Computed values

* La2O2(CO3) (space group C2/c): r²SCAN bulk modulus 117 GPa
* Mg3PdPt2 (space group P4/mmm): r²SCAN resistivity times mean free path along worst axis 14.1 ×10⁻¹⁶ Ω m²